compound; space group; case; method; band gap of the bands used, in HSE06 with spin-orbit coupling [eV]
Cu2WO4; P-1; -; r2SCAN's bands fitted to HSE06's (with spin-orbit coupling); 2.29
Bi6PoO12; R-3; temperature: 900, bands: hse06, carriers: electrons, doping: 19; r2SCAN's bands fitted to HSE06's (with spin-orbit coupling); 2.14
Cu9Sc5Se12; Cm; temperature: 300, bands: hse06, carriers: electrons, doping: 19; r2SCAN's bands fitted to HSE06's (with spin-orbit coupling); 0.76
AgHg2AlTe4; I-42m; temperature: 600, bands: hse06, carriers: electrons, doping: 19; r2SCAN's bands fitted to HSE06's (with spin-orbit coupling); 0.73